formula & symmetry & case & theory & volume per atom [Å³ per atom] \\
\hline
TaNbW2Mo2 & Amm2 & 1 + 1 superlattice & DFT (LDA) & 15.9 \\